| Formula | Symmetry | Case | Method | Remark | Result |
|---|---|---|---|---|---|
| low-cristobalite SiO₂ (101) facet terminated by single silanols at 4.9/nm² | - | Ge atom (in GeH3O3; bonded to 2 H and O, and to O of the surface) of the adsorbed product of the step O-GeH3* + O3 → O-GeH2(OOOH)* (earlier: Ge2H6 binds at O-H and loses GeH3 as GeH4; GeH3 = germyl), adsorption density 0.61 nm⁻² | r2SCAN+rVV10 | the product may have lower forms | length of the Ge–H bond 1.52 Å; length of the Ge–O bond 1.80 Å; d(Ge–O_surf) 1.77 Å; height along the surface normal, measured from the adsorbate-free slab's topmost heavy atom 1.2 Å |
| SiH₃N(CH₃)₂* splitting into N(CH₃)₂* and SiH₃* on the (112) facet of tetragonal WSi₂, Si-terminated, with 6.4 Br per nm² preadsorbed | - | lateral cell area: 1.24 nm² | optB88-vdW//rev-vdW-DF2 | the same calculation in rev-vdW-DF2 missed its lab check on clean surfaces' barriers; the layer has a lower arrangement that the search missed; the surface itself rearranges | transition-state energy referenced to the vapour-phase reactant 1.44 eV |
| boron-doped diamond (Fd-3m, 3.12% of C sites substituted, 5.5×10²¹ cm⁻³) | - | regularly spaced neutral dopants, constrained to the pristine r2SCAN cell, no SO coupling | HSE06 on r2SCAN geometries | this method missed its lab check | free-hole optical mass m_opt 0.543 m0; ħω_p 3.75 eV |
| GaAl7N8 | Cm | Sr on Ga's site, an ordered alloy | DD-RSH-CAM | a lower state may be missing; a further charge may be stable; this method missed its lab check | highest stable defect charge state 2 e; lowest stable charge state -1 e |
| gas-phase dissociative electron attachment e⁻ + InMe(OtBu) → InMe⁻ + OtBu | - | - | CCSD(T)//ωB97X-D3(BJ) | not checked against measurements | thermochemical threshold at 0 K 1.86 eV |
| capacitor at V = 0 (film: wurtzite Al₀.₆₇Sc₀.₃₃N (0001), both electrodes: TiN (111) with Ti termination) | - | 8 cation planes thick, ordered alloy with zigzag chains of the rarer cation, rock-salt TiN strained to fit the film, single domain, with Y in place of all the outermost cations at its top interface, polarized toward the top interface, planes counted from the interface that the polarization points away from | r2SCAN+rVV10 | not checked against measurements; the electrode is strained by up to 5.6%; an interface reacted | average cation Bader charge in cation layer 1 2.14 e; average cation Bader charge in cation layer 2 2.23 e; average cation Bader charge in cation layer 3 2.23 e; average cation Bader charge in cation layer 4 2.23 e; average cation Bader charge in cation layer 5 2.23 e; average cation Bader charge in cation layer 6 2.22 e |
| In-Zn-O in the amorphous phase (In:Zn at. ratio 5:1) | - | In atom (bonded to 6 O at 2.13 to 2.25 Å), quenched structure 5, no defects | DFT-r2SCAN | such values missed their lab check, which had only other elements; a learned potential made the glass | ¹¹⁵In NQCC (C_Q) -97 MHz; electric field gradient asymmetry parameter 0.57 |
| (La, V) co-doped monoclinic HfO₂ (P21/c) with 6.25% La and 6.25% V on the cation sites | - | relaxed lattice parameters and positions (zero stress), one Hf₂₈La₂V₂O₆₄ SQS, no configurational averaging | HSE06 on r2SCAN+rVV10 geometries | not checked against measurements | highest occupied level relative to that of the polar Pca2_1 phase, aligned at the anions 0.00 eV; CBM position referenced to the CBM of the polar Pca21 phase, using anion alignment 0.15 eV |
| COOH on (111)-oriented rhodium with a preadsorbed MeCp density of 1.9 × 10¹⁴ cm⁻² | - | lateral cell area: 1.57 nm² | rev-vdW-DF2 | - | shortest O–Rh bond length between adsorbate and surface 2.22 Å; shortest C–Rh bond length between adsorbate and surface 1.96 Å; longest O-C bond length in the adsorbate 1.35 Å; d_O–H of the adsorbed species 0.98 Å |
| gas-phase oxidative addition Ir(hfac)(CO) + HCl -> IrH(hfac)Cl(CO) (hfac = hexafluoroacetylacetonate) | - | hfac: hexafluoroacetylacetonate | ωB97M-V//ωB97X-D3(BJ) | this method missed its lab check on transition metals' reaction enthalpies | enthalpy of reaction at 298 K -197.6 kJ/mol; ΔG of reaction at 100 °C and 1 bar -143.7 kJ/mol; ΔG of reaction at 200 °C and 1 bar -128.9 kJ/mol; ΔG of reaction at 300 °C and 1 bar -114.2 kJ/mol; ΔG of reaction at 400 °C and 1 bar -99.5 kJ/mol |
| hydroxylated wurtzite ZnO(0001) surface with 5.6 OH per nm² in bridge sites | - | surface Zn atom (bonded to 3 O, and to F of the adsorbate; 1.4 Å below the adsorbate-free surface's top heavy atom) beside reacted ClF3 (split into ClF2 (on O and Zn) and F (on Zn)), adsorption density 0.92 nm⁻² | r2SCAN on r2SCAN+rVV10 geometries | the slab has an unscreened polarization field; other products may be lower | ground-state Bader charge of Zn 1.30 e; final-state Bader charge of Zn, including the core-hole charge 1.88 e |
| the reaction H2* + Cl* → HCl* + H* on Al/Rh-terminated RhAl(110) precovered with 6.9 Cl per nm² | - | 1.01 nm² cell | RPBE//rev-vdW-DF2 | - | barrier height from the separately adsorbed reactants 1.02 eV; change in transition-state energy from the clean surface, with both energies relative to the gas 0.41 eV |
| TiI(ad) → Ti(ad) + I(ad) on the Al-terminated Al₃Ti(110) slab pre-dosed with 5.7 Al(CH₃) per nm² | - | lateral cell area: 1.4 nm² | optB88-vdW//rev-vdW-DF2 | this method puts whole depositions too far uphill; the layer rearranges into a lower form than its reference; the layer has a lower arrangement that the search missed; the search may have missed a lower arrangement of the layer | reaction energy relative to isolated adsorbed species, without coadsorbate interactions 0.25 eV |
| Ti2AlC | P63/mmc | Cl migration by the interstitial mechanism, in the slowest direction, along [001] | RPBE + harmonic transition-state theory on rescaled r2SCAN geometries and vibrations | not checked against measurements; one saddle of the network is mostly a move of host atoms, with an assumed prefactor; a lower path may have been missed; most of the impurity would be trapped at vacancies, so a measured diffusivity would be lower | log₁₀ D (D in m²/s) at 100 °C -67.1; log₁₀ D (D in m²/s) at 400 °C -39.9; log₁₀ D (D in m²/s) at 800 °C -27.3; activation energy for diffusion from the Arrhenius slope at 400 °C 4.51 eV; log10 D_0 (D_0 in m²/s, T = 400 °C) -6.1 |
| HfSiO₄ | I4₁/amd | silicon–silicon complex (Si_Hf–Si_Hf), charge +3, spin 3/2, about C1 symmetry, nucleus: O with 1 Si at 1.64 Å and 2 Hf at 2.15 to 2.22 Å, 4.43 Å from the atom with the most spin | r2SCAN on HSE06 geometries | in a test radical the isotropic part was over 25% off the all-electron value | isotropic hyperfine parameter a for ¹⁷O -4.71 MHz; ¹⁷O anisotropic HFCC A_aniso (A∥ = A_iso + 2A_aniso) -4.30 MHz |
| AlNi₂Lu₂ | Immm | Fuchs–Sondheimer p = 0, no grain-boundary scattering, averaged over orientations | RPBE + a Boltzmann size-effect model | not checked against measurements; its bulk resistivity comes from a calculation that missed its lab check | 295 K resistivity of a square nanowire, 5 nm × 5 nm cross-section 61.6 micro-ohm cm; 295 K resistivity of a square nanowire, 10 nm × 10 nm cross-section 44.0 micro-ohm cm; 295 K resistivity of a square nanowire, 20 nm × 20 nm cross-section 35.2 micro-ohm cm; 295 K resistivity of a square nanowire, 50 nm × 50 nm cross-section 30.2 micro-ohm cm |
| 4H-SiC | - | fluorine–aluminum complex (Fᵢ–Al_Si), at a hexagonal (h) Si lattice site, total spin moment 1 μB in the -1 charge state and 0 μB in the -2 charge state | DD-r2SCAN | one charge is never the lowest (negative U); the pair isn't bound at some charges; such barriers missed their lab check, and real ones can be far lower | height of the crossing point above the initial-state minimum in the configuration coordinate diagram, electron capture at q = -1 0.20 eV |
| OH⁻-mediated Ge–O bond cleavage in Ge(GeH₃)₂(OH)–OGeH₃ in water, a cluster model of germanium's native oxide | - | associative pathway, 3 additional explicit waters, etchant concentration 1 mol/L | LC-ωPBE-D3(BJ)/SMD//B3LYP-D4 | this method missed its lab check; the change with temperature is unreliable | log₁₀(k_TST/s⁻¹) per bond (80 °C, [etchant] = 1 M) 4.5 |
| amorphous In-Ga-Zn-O (In:Ga:Zn = 1:2:1) | - | 15 O atoms (those within 4 Å of the defect) at an O vacancy holding one H (charge +1; as H on metal; the missing O was bonded to 1 In and 2 Zn; nearest metals Zn at 1.9 Å, In at 1.9 Å, Zn at 1.9 Å, Ga at 3.5 Å and Ga at 3.7 Å) | DFT-r2SCAN | not checked against measurements; a learned potential made the glass; includes a lasting rearrangement of the glass; without the cell's charged background, about 0.2 eV higher per unit of positive charge | average initial-state O 1s core-level binding energy shift relative to the same atoms in the defect-free structure 0.10 eV |
| perovskite superlattice with BaTiO₃ and CaTiO₃ layered parallel to the (111) plane | - | 2/2 cation-layer sequence, fully relaxed, R3 symmetry, pseudocubic axes in ascending order a ≤ b ≤ c | PBEsol on r2SCAN+rVV10 geometries | not checked against measurements | a-axis Born effective charge averaged over the Ba atoms 2.76 e; avg. Ba Born effective charge (BEC, bb component) 2.76 e; mean barium Born dynamical charge along c 2.76 e; a-axis Born effective charge averaged over the Ca atoms 2.55 e; avg. Ca Born effective charge (BEC, bb component) 2.55 e; mean calcium Born dynamical charge along c 2.55 e |
| C | Fd3̄m | arsenic–vacancy pair (V_C–As_C), overall spin moment 1 μB when the defect charge is 0, 0 μB when it is -1 | DD-r2SCAN | such values missed their lab check | full width at half maximum of the emission band at 0 K for electron capture at charge 0 0.23 eV; emission linewidth at 0 K for hole capture by the -1 charge state 0.22 eV |
| cubic BN | - | hydrogen–carbon complex (Hᵢ–C_B), charge -1, spin 1/2, about Cs symmetry, nucleus: B with 4 N at 1.48 to 1.58 Å, 2.8 Å from the atom with the most spin, mean of 2 alike | DFT-HSE06 | this charge is never the stable one | boron-11 quadrupole coupling constant (QCC) -0.91 MHz; asymmetry parameter η 0.24; ∫(ρ↑ − ρ↓) dV over the atom's Voronoi cell 0.008 electrons; s contribution to the site's PAW-sphere spin magnetisation -0.002 electrons; local p-channel spin population (PAW-sphere projection) -0.001 electrons |
| AlTa₂C | P6₃/mmc | chlorine trapped by the carbon vacancy, Cl with 6 Ta and 6 C neighbors | DFT-r2SCAN | rough, from a coarse k-mesh | Ω_rel 7.5 Å³ |
| hexagonal La₂O₃ | P3̄m1 | nitrogen–germanium complex (N_O–Ge_La), charge +3, spin 1/2, on the O site with 4 La at a mean 2.39 Å, about C1 symmetry, nucleus: La with 6 O at 2.29 to 2.76 Å and 1 N at 2.71 Å, 2.71 Å from the atom with the most spin | r2SCAN on HSE06 geometries | - | ∫(ρ↑ − ρ↓) dV over the atom's Voronoi cell 0.003 electrons |